Crystal & Symmetry & Case & Method & Result & measured \\
\hline
Ca$_{4}$Pt & P2/m & - & DFT (PBEsol) & density 3.344 g/cm³; mean distance to the nearest neighbour 2.771 Å; lattice constant a 6.468 Å; lattice constant b 4.147 Å; lattice constant c 6.585 Å; β of the conventional cell 92.71 ° & - \\
Al$_{2}$O$_{4}$Zn spinel & - & -1% (110) biaxial strain & r2SCAN meta-GGA & density 4.681 g/cm³; mean distance to the nearest neighbour 1.905 Å; shortest distance from Al to its first shell of neighbours 1.898 Å; longest distance from Al to its first shell of neighbours 1.911 Å; strain normal to the (110) plane 0.681 % & unstrained Al2O4Zn (gahnite, Fd-3m): density 4.55 g/cm³ (specific gravity of mineral) \\
hexagonal CaH$_{2}$ & - & relaxed from Cmcm & r2SCAN meta-GGA & density 2.090 g/cm³; mean distance to the nearest neighbour 2.322 Å; lattice constant a 3.806 Å; lattice constant c 5.333 Å; shortest distance from Ca to another atom 2.197 Å & CaH2 (orthorhombic, Pnma): density 1.9 g/cm³ (calculated from unit cell) \\
ordered K$_{0.5}$Rb$_{1.5}$BrClF$_2$ & Amm2 & - & r2SCAN meta-GGA & density 3.318 g/cm³; mean distance to the nearest neighbour 2.474 Å; lattice constant a 5.591 Å; lattice constant b 5.612 Å; lattice constant c 19.21 Å; mean distance from Cl to its nearest neighbour 2.236 Å & - \\